Compound	Symmetry	Theory	Lowest optical phonon at the zone centre (negative if imaginary) [cm⁻¹]
Sr2SBr2	R-3m	PET-OMAD-S+D3(BJ) (machine-learned potential)	60.55